DFT results

Task: estimate the HISS result for the (100) surface plane of CdSbP (C2, monoclinic) (4.4 Å slab) (remark: doubtful: it includes the strain energy of another functional's geometry).
Answer: surface energy γ 0.44 J/m^2

Task: estimate the HSE06 result for a substitutional nitrogen impurity at the carbon site (site 1 of 3) in CrZrTaC3 (Imm2, orthorhombic) (1 in every 15 substituted).
Answer: electronic DOS in a window of about ±0.4 eV centered on the Fermi energy 0.099 states/eV per atom, spin polarisation in the vicinity of the Fermi level -25.58 %, net spin magnetization integrated over the cell 13.72 μB and highest spin magnetic moment among all atomic sites 2.610 μB

Q: What does HSEsol give for BaZnAlSi2 (I-4m2)?
A: The electronic DOS in a window of about ±0.2 eV centered on the Fermi energy is 0.335 states/eV per atom.

Q: What does LDA give for a sheet of VOF3?
A: The EA is 6.46 eV.

Q: What does vdW-DF2 give for Sc10Ge3As3 (P-62m, hexagonal)?
A: The electronic DOS in a window of about ±0.4 eV centered on the Fermi energy is 0.777 states/eV per atom.

Q: What does MACE-MPA-0 (machine-learned potential) give for Ti2MnIn (P4/mmm, tetragonal) (remark: doubtful: it relaxed to a cell whose proportions differ from the given one's by over 8%)?
A: The lowest zone-centre optic mode frequency (negative when imaginary) is 73.56 cm^-1.

Task: estimate the optB88-vdW result for neutral platinum on the calcium site in CaPtAl (Pbcm, orthorhombic) (vs. pure elements, 24 atoms/cell) (remark: doubtful: it includes the strain energy of another functional's geometry).
Answer: ΔEf 1.03 eV

Q: What does BEEF-vdW give for Sc4Rh3Cu (P4/mmm, tetragonal)?
A: The electronic DOS in a window of about ±0.2 eV centered on the Fermi energy is 0.450 states/eV per atom.